Within PBEsol, hexagonal PbTe in #194 (biaxial ε<sub>∥</sub> = -2.4%, (11-20) plane) is found to have a lowest optical phonon frequency at Γ (imaginary shown as negative) of 44.20 cm⁻¹.
Within LDA, cubic RhAsSe in #198 is found to have a ΔH<sub>f</sub> of -0.6 eV atom⁻¹.
MnP-type NiGe was studied in HSE06, where its average DOS within approximately ±0.2 eV of the Fermi level equals 0.196 states/eV per atom.
zinc-blende AlN (biaxial ε<sub>∥</sub> = +3%, (001) plane) was studied in PET-OMat-S (machine-learned potential), where its mean phonon thermal conductivity κ<sub>ph</sub> at a temperature of 300 K equals 207.1 W m-1 K-1, its lattice thermal conductivity κ<sub>⊥</sub> (normal to c) at 300 K equals 211.7 W m-1 K-1, its κ<sub>L</sub> along the c axis at 300 K equals 197.9 W m-1 K-1 and its average lattice thermal conductivity of the isotopically pure crystal at 300 K equals 207.3 W m-1 K-1. Experimentally, unstrained AlN (P63mc) has a thermal conductivity of 170 W/(m K) (packaging ceramic). Experimentally, unstrained AlN (phase not stated) has a thermal conductivity of 185 W/(m K) (ceramic, sintered with 5% YF3, yttrium aluminate second phase) and a thermal conductivity of 180 W/(m K) (ceramic, sintered with 8% Y2O3, yttrium aluminate second phase).
monoclinic NaLa<sub>2</sub>InTe<sub>4</sub> in #10 was studied in MACE-MPA-0 (machine-learned potential), where its lowest optical phonon frequency at Γ (imaginary shown as negative) equals 36.07 cm⁻¹.
Within r2SCAN, InMoO4F in C2/m (+3% uniaxial strain along [001], other dimensions held) is found to have a static dielectric constant ε<sub>0</sub> of 6.
Within HSE06, tetragonal Ba<sub>4</sub>Mg<sub>3</sub>ZnGe<sub>4</sub> in #121 is found to have an average volume per atom of 28 Å3/atom.
Within HISS, tetragonal ScMnAsO in #129 (biaxial ε<sub>∥</sub> = +1%, (001) plane) is found to have an average volume per atom of 16 Å3/atom.
Within MS2, rhombohedral HgTiO<sub>3</sub> in #148 (remark: doubtful: it includes the strain energy of another functional's geometry) is found to have a ΔH<sub>f</sub> of -2.0 eV atom⁻¹.
hexagonal HgCdSSe in #186 was studied in Stillinger-Weber (force field), where its lowest optical phonon frequency at Γ (imaginary shown as negative) equals 39.20 cm⁻¹.
monoclinic Pd<sub>2</sub>Se<sub>2</sub>IBr<sub>3</sub> in #6 was studied in HSE06, where its calculated smallest direct gap equals 0.992 eV.
A15 Mo<sub>3</sub>Pt was studied in optB86b-vdW, where its average DOS within approximately ±0.4 eV of the Fermi level equals 1.032 states/eV per atom.
monoclinic N<sub>2</sub>SeS<sub>2</sub>O<sub>2</sub> in #15 (pressure: 1 GPa) was studied in PET-OMat-S+D3(BJ) (machine-learned potential), where its average volume per atom equals 16 Å3/atom.
Within r2SCAN-L, MgZr2C in P63/mmc is found to have an average volume per atom of 19 Å3/atom.
trigonal RaGaO<sub>6</sub>I in #149 was studied in MGGAC, where its CBM effective mass equals 0.53 mₑ.
monoclinic Zn<sub>2</sub>HgSe<sub>2</sub>Te in #8 (applied [100]–[010] shear of +0.75%) was studied in r2SCAN, where its mean nearest-neighbour distance equals 2.538 Å, its shortest center-to-vertex distance in the Se coordination polyhedron equals 2.458 Å and its longest Se–neighbour distance in the first coordination sphere equals 2.626 Å.
Within PET-OMat-S (machine-learned potential), WTiC2 in P31m is found to have an elastic stiffness c44 of 112.9 GPa, a Hill-averaged Poisson ratio of 0.309, a longitudinal sound velocity v<sub>l</sub> (polycrystalline) of 6.301 km/s, a transverse wave speed c<sub>T</sub> in a polycrystalline solid of 3.310 km/s and a Θ<sub>D</sub> (elastic) of 491.1 K.
Within EAM (force field), orthorhombic AgAl<sub>7</sub> in #47 (remark: without LO-TO splitting) is found to have a highest Γ-point phonon frequency of 284 cm⁻¹.
Within EAM (force field), monoclinic Ta<sub>2</sub>W<sub>2</sub>Cu in #12 is found to have a lowest optical phonon frequency at Γ (imaginary shown as negative) of 82.35 cm⁻¹.
tetragonal InGaS<sub>2</sub> in #140 was studied in r2SCAN, where its ΔH<sub>f</sub> equals -0.7 eV atom⁻¹.
tetragonal MgCu in #123 (lattice fixed to that of MgNi) was studied in SCAN, where its calculated bandgap equals 0.0 eV.
Within r2SCAN, orthorhombic Zr<sub>3</sub>PdPt<sub>2</sub>Zn<sub>3</sub>In<sub>3</sub> in #44 (pressure: 20 GPa) is found to have a longest Zn–neighbour distance in the first coordination sphere of 3.221 Å and a relative volume change of -10.72 %.
Within r2SCAN, VGaF6 in R-3 (+2.25% biaxial strain in the (0001) plane) is found to have a total magnetic moment per atom of 0.2 Bohr magnetons per atom.
Within PBEsol, MgAg2SnTe4 in I-4 (+2.4% uniaxial strain along [100], other dimensions held) (remark: without LO-TO splitting) is found to have a highest Γ-point phonon frequency of 238 cm⁻¹.
Within MACE-MPA-0 (machine-learned potential), trigonal In<sub>5</sub>AlAs<sub>2</sub>Sb<sub>4</sub> in #156 (remark: without LO-TO splitting) is found to have a highest Γ-point phonon frequency of 301 cm⁻¹.
monoclinic CdSnPAs in #9 was studied in r2SCAN, where its average volume per atom equals 27 Å3/atom.
Within PBEsol, ilmenite-type ZnTiO3 in R-3 is found to have an average volume per atom of 10 Å3/atom.
cubic MgPtCuGa in #216 was studied in HSE06, where its average DOS within approximately ±0.2 eV of the Fermi level equals 0.247 states/eV per atom, its avg. Fermi velocity v<sub>F</sub> equals 12.85 10⁵ m/s, its Voigt–Reuss–Hill shear modulus equals 35.19 GPa, its Hill-averaged Young's modulus equals 96.62 GPa, its elastic stiffness c11 equals 141.3 GPa and its elastic stiffness c12 equals 119.6 GPa.
tetragonal NbCoNiSi<sub>2</sub> in #119 was studied in HSE12, where its calculated bandgap equals 0.0 eV.
Within PBEsol, orthorhombic SnSi<sub>3</sub> in #63 (biaxial ε<sub>∥</sub> = -0.75%, (100) plane) is found to have an average volume per atom of 23 Å3/atom.
Within r2SCAN+D3(BJ), rhombohedral TiF in #166 (biaxial ε<sub>∥</sub> = -2%, (0001) plane) (remark: without LO-TO splitting) is found to have a highest Γ-point phonon frequency of 556 cm⁻¹.
Within PBEsol+DMFT, zinc-blende CoN (-1.5% axial strain in the [110] direction) is found to have a highest long-lived on-site d-electron moment in the paramagnetic (PM) phase of 0.279 Bohr magnetons, a highest instantaneous on-site magnetic moment of the d electrons of 1.640 Bohr magnetons and a quasiparticle mass renormalisation of 1.452.